DFT results

Task: estimate the r²SCAN result for a (301)-oriented MnO surface (space group I-4m2, #119) (remark: may be polar).
Answer: surface formation energy 1.25 J/m2

Q: What does r²SCAN give for a (011)-oriented CrV2O5 surface (space group Cmcm, #63)?
A: The surface formation energy is 1.11 J/m2.

Task: estimate the r²SCAN result for a (001)-oriented Ba5Sn2O9 surface (space group C2/m, #12).
Answer: surface formation energy 0.60 J/m2

Q: What does r²SCAN give for a (1-11)-oriented Sr16Bi7PdPtSc7O48 surface (space group P-1, #2) (remark: may be polar)?
A: The surface formation energy is 1.32 J/m2.

Task: estimate the r²SCAN result for the (0001) surface of Hf3ZrAsN4Te (space group P3m1).
Answer: surface formation energy 0.47 J/m2

Q: What does r2SCAN+rVV10 give for a (0001)-oriented LaCu3 surface (space group R-3m, #166)?
A: The surface formation energy is 1.29 J/m2.

Q: What does r²SCAN give for the (21-30) surface of Ho3Cu3AlSi2 (space group P-62m)?
A: The surface formation energy is 1.55 J/m2.

Task: estimate the r²SCAN result for a (101)-oriented K3PdH3 surface (space group P4_2/mnm, #136).
Answer: surface formation energy 0.24 J/m2